* organosilica glass (SiCOH) with Si:CH3 = 3:1 (model composition Si30C10O55H30), one CO molecule, transition state at a single cell's bottleneck: centre to nearest atom of the empty glass 1.78 Å, shortest guest–glass separation O···H 2.46 Å: r²SCAN+rVV10 (remark: the glass is a bond-switching model; the gas only turns or shifts at the saddle; the top is approximate, as no saddle converged) highest harmonic vibrational wavenumber of the guest in the rigid glass 2180 cm-1, harmonic vibrational frequency of the guest's 2nd highest mode with the glass atoms frozen 140 cm-1, harmonic vibrational frequency of the guest's 3rd highest mode with the glass atoms frozen 120 cm-1, 4th highest harmonic vibrational wavenumber of the guest in the rigid glass 80 cm-1, 5th highest harmonic vibrational wavenumber of the guest in the rigid glass 60 cm-1
* amorphous SiO2, one NO molecule, at one cell's lowest site, centred 2.97 Å from the nearest atom of the undisturbed glass, closest contact N to O 2.87 Å, at rest: r²SCAN+rVV10 (remark: a learned potential made the glass; the search can miss sites where the gas takes an electron or reacts) highest harmonic vibrational wavenumber of the guest in the rigid glass 1980 cm-1, harmonic vibrational frequency of the guest's 2nd highest mode with the glass atoms frozen 120 cm-1, harmonic vibrational frequency of the guest's 3rd highest mode with the glass atoms frozen 100 cm-1, 4th highest harmonic vibrational wavenumber of the guest in the rigid glass 90 cm-1, 5th highest harmonic vibrational wavenumber of the guest in the rigid glass 60 cm-1, 6th highest harmonic vibrational wavenumber of the guest in the rigid glass 40 cm-1
* porous organosilicate glass (SiCOH) with a CH3:Si ratio of 2:3 (Si27C18O45H54 model), one N2 molecule, transition state at a single cell's bottleneck: centre to nearest atom of the empty glass 2.7 Å, shortest guest–glass separation N···H 2.87 Å: r²SCAN+rVV10 (remark: the glass is a bond-switching model; the top is approximate, as no saddle converged) highest harmonic vibrational wavenumber of the guest in the rigid glass 2500 cm-1, harmonic vibrational frequency of the guest's 2nd highest mode with the glass atoms frozen 90 cm-1, harmonic vibrational frequency of the guest's 3rd highest mode with the glass atoms frozen 70 cm-1, 4th highest harmonic vibrational wavenumber of the guest in the rigid glass 60 cm-1, 5th highest harmonic vibrational wavenumber of the guest in the rigid glass 60 cm-1
* organosilicate glass (SiCOH) with CH2 as a quarter of its bridges (modelled as Si32C16O48H32), one HF molecule, at one cell's lowest site, centred 2.38 Å from the nearest atom of the undisturbed glass, closest contact H to O 1.61 Å, at rest: r²SCAN+rVV10 (remark: the glass is a bond-switching model) highest harmonic vibrational wavenumber of the guest in the rigid glass 3310 cm-1, harmonic vibrational frequency of the guest's 2nd highest mode with the glass atoms frozen 860 cm-1, harmonic vibrational frequency of the guest's 3rd highest mode with the glass atoms frozen 770 cm-1, 4th highest harmonic vibrational wavenumber of the guest in the rigid glass 230 cm-1, 5th highest harmonic vibrational wavenumber of the guest in the rigid glass 120 cm-1, 6th highest harmonic vibrational wavenumber of the guest in the rigid glass 80 cm-1
* hydrogenated a-SiC containing 42 atom % H (Si40C44H60 supercell), one Ar atom, transition state at the bottleneck of one cell, ring of 12 Si and 12 C atoms, centered 1.4 Å from the nearest atom of the unperturbed glass, shortest contact Ar–H 2.23 Å: r²SCAN+rVV10 (remark: the glass is a bond-switching model) highest harmonic vibrational wavenumber of the guest in the rigid glass 260 cm-1, harmonic vibrational frequency of the guest's 2nd highest mode with the glass atoms frozen 200 cm-1
* hydrogenated amorphous silicon carbonitride (SiCN:H) with 39% H (modelled as Si36N22C28H54), one CO2 molecule, at one cell's lowest site, centred 2.13 Å from the nearest atom of the undisturbed glass, closest contact C to H 2.25 Å, at rest: r²SCAN+rVV10 (remark: the glass is a bond-switching model; for the intact gas, which may also react with the glass) 7th highest harmonic vibrational wavenumber of the guest in the rigid glass 100 cm-1, 8th highest harmonic vibrational wavenumber of the guest in the rigid glass 70 cm-1, 9th highest harmonic vibrational wavenumber of the guest in the rigid glass 60 cm-1
* borophosphosilicate glass (Si28B6P4O75, B:P:Si = 3:2:14), one Ne atom, static structure, most stable location in one simulation box, center-to-nearest-atom distance in undisturbed glass: 2.92 Å, shortest contact: Ne···O 2.93 Å: r²SCAN+rVV10 (remark: the glass is a bond-switching model) highest harmonic vibrational wavenumber of the guest in the rigid glass 70 cm-1, harmonic vibrational frequency of the guest's 2nd highest mode with the glass atoms frozen 50 cm-1, harmonic vibrational frequency of the guest's 3rd highest mode with the glass atoms frozen 40 cm-1
* a-SiOCN containing 11 at.% H (Si40O40N18C10H14 cell), one NO molecule, at one cell's bottleneck, in a ring of 9 Si, 2 C, 4 N and 3 O atoms, centred 1.96 Å from the nearest atom of the undisturbed glass, closest contact N to H 2.33 Å, at the transition state: r²SCAN+rVV10 (remark: the glass is a bond-switching model; the search can miss sites where the gas takes an electron or reacts) highest harmonic vibrational wavenumber of the guest in the rigid glass 1920 cm-1, harmonic vibrational frequency of the guest's 2nd highest mode with the glass atoms frozen 280 cm-1, harmonic vibrational frequency of the guest's 3rd highest mode with the glass atoms frozen 240 cm-1, 4th highest harmonic vibrational wavenumber of the guest in the rigid glass 220 cm-1, 5th highest harmonic vibrational wavenumber of the guest in the rigid glass 130 cm-1